DFT results

Crystal & Space group & System & Theory & Remark & Result \\
\hline
a single Cu adatom on two layers of pseudomorphic Ni on Co(0001) & - & - & RPBE & the added element's arrangement is assumed & shortest distance to an Ni atom at the most stable adsorption site 2.41 Å; perpendicular height over the clean surface's highest atom, in the most favorable site 1.90 Å; Bader charge at the preferred adsorption site 0.08 e; absolute value of the Hirshfeld-projected spin moment on the adatom, most stable site 0.05 μB; hcp-hollow energy minus fcc-hollow energy 0.014 eV \\
amorphous InGaZnO_x (In/Ga/Zn molar ratio 2/2/1) & - & Zn atom (neighbours O at 1.95, 1.95, 1.97 and 2.06 Å; H at 2.03 Å; nearest metal Zn at 2.92 Å; 2.03 Å from the defect) at interstitial H (charge 0; as H on metal; nearest metals Zn at 2.0 Å, Zn at 2.1 Å, Ga at 2.8 Å, Zn at 2.9 Å and Ga at 3.0 Å) & r²SCAN & a learned potential made the glass; the isotropic part lacks core polarization; this form is never the stable one in HSE06 & A$_{iso}$(⁶⁷Zn) -36.5 MHz; smallest-magnitude principal value of the ⁶⁷Zn hyperfine tensor -29.8 MHz; principal ⁶⁷Zn hyperfine coupling constant of intermediate magnitude -38.0 MHz; ⁶⁷Zn hyperfine coupling A$_{zz}$ (largest-magnitude principal value) -41.8 MHz \\
gaseous MoO2(Me-amd)⁺ & - & singlet, cation of: (N,N'-dimethylacetamidinato)dioxomolybdenum & ωB97X-D3(BJ) & - & q$_{Hirshfeld}$(Mo) 1.11 e; net charge on each O atom from Hirshfeld population analysis -0.26 e; Hirshfeld charge on the N,N'-dimethylacetamidinato ligand 0.42 e \\
AlCu & No. 12 & Cu vacancy (V$_\text{Cu}$), cell_angle_beta 125 & GGA-PBEsol & the same calculation in r2SCAN missed its lab check on diffusion in compounds & energy barrier for migration in the a direction, E$_m$ 1.33 eV; E$_a$ for diffusion ∥ a, including the formation energy, stoichiometric material at 300 °C 1.71 eV; migration barrier along b 1.33 eV; activation energy for diffusion along b (formation + migration), stoichiometric crystal at 300 °C 1.71 eV \\
AlCo & No. 221 & free-standing 1.22 nm thick (111) film, 15 atomic planes thick, aluminum outermost on each side & GGA-PBEsol & not checked against measurements & per-atom excess energy E$_{exc}$ vs. bulk (0 K, extra atoms vs. Al metal) 0.227 eV per atom; excess energy normalised by nominal surface area (T = 0 K, extra atoms referred to aluminum metal) 1.97 J m-2 \\
3C-SiC & F-43m & Sr on Si's site, charge +2, 2 unpaired electrons, no free-carrier scattering, 1e20 defects/cm³ & HSE06 (partly with r2SCAN force constants) + T-matrix and Boltzmann transport & the same calculation in r2SCAN missed its lab check on dopants that give free carriers; leaves out scattering by the defect's spin or reorientation; may not be converged in the phonon mesh; from a small supercell, whose images affect the defect strongly & κ$_L$ (300 K, defect mass perturbation only) 248 W/(m·K) \\
DMAC (AlMe2Cl) on bare InP(110) & - & molecularly adsorbed at 0.68 per nm² & ωB97M-V//r2SCAN+rVV10 & the same calculation in r2SCAN+rVV10 missed its lab check & adsorption energy relative to half a free dimethylaluminum chloride molecule, [AlMe2Cl]2 -1.19 eV \\
OH adsorbed on Al-terminated θ-CuAl2(001) precovered with 13.7 O per nm² & - & 1.46 nm² cell & optB88-vdW//rev-vdW-DF2 & the same calculation in rev-vdW-DF2 missed its lab check on clean surfaces; the surface itself rearranges; the layer rearranges into a lower form than its reference; the layer has a lower arrangement that the search missed; may include a further rebuilding of the surface & ΔE$_f$ [H$_2$O(g)/H$_2$(g) reference] -2.43 eV; change in adsorption energy relative to the clean surface (positive = weaker binding) -0.86 eV \\
Hf(NEt2)4 adsorbed on amorphous SiO2 with 2.1 OSiMe3 and 2.1 OH per nm² & - & coverage 0.69 per nm², intact & r2SCAN+rVV10 & not checked against measurements; one small patch, and a learned potential made the glass; the surface is metastable, as it has a lower form & E$_{slab}$+ads − E$_{slab}$ − E$_{ads}$,free -0.98 eV \\
amorphous InGaZnO_x (In/Ga/Zn molar ratio 3/1/1) & - & O atom (bonded to 1 In, 1 Ga and 1 Zn; 2.92 Å from the defect) at an O vacancy (charge 0; the missing O was bonded to 3 In; nearest metals In at 1.7 Å, In at 2.0 Å, In at 2.6 Å, Zn at 3.3 Å and In at 3.6 Å) & HSE06 on r2SCAN geometries & such values missed their lab check; a learned potential made the glass & C_Q(¹⁷O) 3.52 MHz \\
gaseous BHEt⁻ & - & singlet, anion of: ethylhydridoboron & ωB97X-D3(BJ) & a ground state's spin is unsure & ZPE correction 1.962 eV \\
Si(100)-(2×1), with one Cl on each dimer atom & - & etch step Cl(g) → Cl (on the site's own Si), with the surface's Ge-Si (the named bond) parted (the first reaction of Cl• near the Si-Ge back bond of (*Ge)(*Si)SiCl2; once the site has reacted with 1 Cl2; Ge in place of one of the site's Si neighbours), 1.18 nm² cell & HSE06-D3(BJ)//r2SCAN+rVV10 & this method missed its lab check on barriers; another bond may react more easily; includes the strain of a crowded layer; semilocal DFT tends to lower or remove radicals' barriers; the path was followed in a higher electronic state; the saddle may be that of another motion; without the halogen atom's spin-orbit coupling & transition state energy with respect to the separated reactants -0.20 eV \\
low-k organosilicate glass (SiCOH) with a 2:3 CH3:Si ratio (Si$_{27}$C$_{18}$O$_{45}$H$_{54}$ supercell) & - & reaction Si-CH3 + CH3OH → Si-OCH3 + CH4 of one molecule with one Si-CH3 bond, at one 1.83 Å Si–C linkage selected for a low-energy saddle point, target Si bonded to 3 O and 1 C, leaving C to 3 H and 1 Si, with Si–C–X angles of 111°, 111° and 111° & PBE0-D3(BJ) on r2SCAN+rVV10 geometries & the glass is a bond-switching model & calculated E$_g$(Γ) before the molecule arrives 7.88 eV; calculated HOMO–LUMO gap of the reactant-complex cell at Γ 6.99 eV; calculated E$_g$(Γ) at the transition state 6.70 eV; calculated Γ-point electronic gap of the cell in the reaction's final state 7.58 eV \\
CCHCHCHCCHC(a) → CHCCHCHCHC(a) + C(a) on the iridium (111) surface & - & - & harmonic transition-state theory on RPBE//rev-vdW-DF2 & - & log10 of the forward rate constant in s⁻¹ at 200 °C -0.7; log10 of the forward rate constant in s⁻¹ at 300 °C 1.9; log10 of the forward rate constant in s⁻¹ at 400 °C 3.7; log10 k$_b$ (s⁻¹ per site, unit coverages) at 300 °C 2.4 \\
amorphous In-Ga-Zn oxide (In:Ga:Zn = 3:2:1) & - & O atom (of a hydroxyl; neighbours In at 2.04 Å (which has 5 O), In at 2.16 Å (6 O); H at 0.984 Å; 0.98 Å from the defect) at interstitial H (charge -1; as a hydroxyl; nearest metals In at 2.6 Å, In at 2.7 Å, In at 2.9 Å, In at 2.9 Å and Ga at 3.2 Å) & HSE06 on r2SCAN geometries & such values missed their lab check; a learned potential made the glass; it may ionize in a larger cell; metals trap two of the electrons, and in HSE06 such forms are almost never as stable as charge +1; the sign means little, as η is near 1 & C_Q(¹⁷O) 6.21 MHz; quadrupolar asymmetry 0.76 \\
β-Si$_3$N$_4$(0001) surface with 6.0 NH$_2$ and 6.0 NH groups per nm² & - & Cl atom (in Cl2Hf; bonded to Hf; one of 2 alike) of the adsorbed product of the step N-H* + N-HfCl3* → (N)2HfCl2* + HCl (earlier: HfCl4 binds at N-H and loses Cl as HCl), 0.67 nm⁻² coverage & PBEsol ΔSCF on r2SCAN+rVV10 geometries & not checked against measurements; the product may have lower forms & Cl 2p3/2 binding energy minus that of Cl bonded to Hf in gaseous HfCl$_4$ -3.94 eV \\